Relaxed structures from a DFT study of these cases:
- a 2-atom In cluster on monolayer 1T-HfS2
- a single In adatom on monolayer 1T-HfS2
- a 3-atom In cluster on monolayer 1T-HfS2
- a 4-atom In cluster on monolayer 1T-HfS2
- a 5-atom In cluster on monolayer 1T-HfS2
- a 6-atom In cluster on monolayer 1T-HfS2

They can include metastable forms and reference structures, such as a clean host or a free molecule. Learned potentials proposed many of the starting structures, and made any amorphous part.

A slab (Hf16In6S32), relaxed in rev-vdW-DF2:
54
Lattice="14.5171 0 0 7.2586 12.5722 0 0 0 21.3752" pbc="T T F"
S 10.866 2.101 1.893
S 9.062 5.222 1.9
S 12.735 5.256 1.906
S 3.636 2.067 2.033
S 7.246 2.097 2.019
S 14.558 2.069 1.959
S 5.409 5.207 1.971
S 16.322 5.216 2.009
S 7.262 8.405 1.961
S 10.883 8.427 1.97
S 14.497 8.387 2.002
S 18.136 8.377 2.013
S 9.109 11.539 2.013
S 12.68 11.541 2.033
S 16.294 11.512 1.963
S 19.986 11.513 1.957
Hf 12.72 3.144 3.279
Hf 7.243 6.27 3.313
Hf 10.899 6.298 3.291
Hf 18.136 12.571 3.302
Hf 9.101 3.153 3.391
Hf 14.532 6.302 3.417
Hf 5.457 9.435 3.434
Hf 16.317 9.425 3.448
Hf 9.061 9.46 3.436
Hf 7.284 12.551 3.43
Hf 3.626 0 3.548
Hf 1.836 3.112 3.465
Hf 5.425 3.128 3.472
Hf 18.131 6.278 3.45
Hf 12.692 9.457 3.466
Hf 14.501 12.565 3.456
S 10.944 4.223 4.84
S 9.108 1.062 4.898
S 12.688 1.072 4.872
S 3.628 4.193 4.939
S 7.291 4.224 4.905
S 14.482 4.174 4.904
S 5.475 7.319 4.889
S 9.08 7.294 4.882
S 12.669 7.306 4.9
S 16.32 7.332 4.915
S 7.25 10.474 4.923
S 14.519 10.479 4.935
S 18.147 10.525 4.898
S 1.778 1.048 4.962
S 5.465 1.056 4.963
S 10.871 10.438 4.964
In 10.779 0.045 6.945
In 13.091 2.951 6.965
In 7.217 6.136 7.073
In 10.839 7.15 7.132
In 9.828 3.993 7.353
In 11.395 2.119 9.355
